Computed values

[SevenNet-0 (machine-learned potential)] WPdNi2Ge2 [P4mm] (remark: without LO-TO splitting): highest phonon wavenumber at q = 0 (without LO–TO splitting) = 242 cm^-1
[PBEsol] Be₄Te₃O [P4̄3m, #215]: S-wave velocity of the polycrystalline material = 2.977 km s⁻¹, θD from the mean sound velocity = 380.3 K